First-principles data

Ru thermal ALD on Ru(0001) with Ru(acac)2(CO)$_2$ as precursor and H$_2$ as co-reactant, doses: 10 Pa for 2 s then 100 Pa for 10 s, with 5 s purges, acac: acetylacetonate / a mean-field microkinetic model on r2SCAN+rVV10//rev-vdW-DF2 (worse than guessing on published processes) (remark: this model missed its lab check; the model has no sink for the precursor's carbon, so any that stays limits growth; self-limited growth, with solid C favoured) / net growth per cycle (GPC) of Ru at 200 °C: 0.50 atoms/nm²
thermal ALD of RuSi on Ru/Si-terminated CsCl-type RuSi(110) from Ru(acac)3, then SiH4, then H2, doses: 10 Pa for 2 s then 100 Pa for 10 s then 100 Pa for 10 s, with 5 s purges, acac: acetylacetonate / a mean-field microkinetic model on RPBE//rev-vdW-DF2 (worse than guessing on published processes) (remark: this model missed its lab check; the model has no sink for the precursor's carbon, so any that stays limits growth; saturation is unsure, as dense layers rebuild the surface; no growth of RuSi; that may be false, as this functional puts deposition too far uphill) / net growth per cycle (GPC) of Ru at 400 °C: 0.00 atoms/nm² / net growth per cycle (GPC) of Si at 400 °C: 0.00 atoms/nm²